First-principles data

| crystal | case | method | remark | ΔBE(I 3d5/2) vs. I bonded to Si in SiI4(g) [eV] | initial-state contribution to the I 3d5/2 core-level shift relative to I bonded to Si in gas-phase SiI4 [eV] | final-state contribution to the I 3d5/2 core-level shift relative to I bonded to Si in gas-phase SiI4 [eV] |
|---|---|---|---|---|---|---|
| bare monoclinic HfO2(-111) | I atom (bonded to 2 Hf of the surface) of reacted SiI4 (split into I3Si (on Hf and O) and I (on Hf)), coverage 0.76 per nm² | r2SCAN ΔSCF on r2SCAN+rVV10 geometries | not checked against measurements; other products may be lower | -2.56 | -1.46 | -1.10 |